{"formula": "Li3Pt2Bi2", "sg": "Pmn21", "xc": "r²SCAN+rVV10", "net moment [μB per atom]": 0.00}
{"formula": "AgCdAl8", "sg": "R3m", "xc": "PBEsol", "net moment [μB per atom]": 0.00}
{"formula": "Ba2SmTaO6 (barium samarium tantalate)", "sg": "C2/m", "xc": "r2SCAN", "remark": "4f moments left out", "net moment [μB per atom]": 0.00}
{"formula": "Sr2(CO3)F2", "sg": "Cm", "xc": "r2SCAN", "net moment [μB per atom]": 0.00}
{"formula": "P2S", "sg": "Cmcm", "xc": "HSE06+D3", "net moment [μB per atom]": 0.00}
{"formula": "MoBr2F2", "sg": "Cmmm", "xc": "rev-vdW-DF2", "net moment [μB per atom]": 0.23}
{"formula": "TaC2O4", "sg": "Fmmm", "xc": "r²SCAN+rVV10", "net moment [μB per atom]": 0.00}
{"formula": "Yb3InN", "sg": "Pm-3m", "xc": "r2SCAN", "remark": "the magnetic order is undecided", "net moment [μB per atom]": 0.00}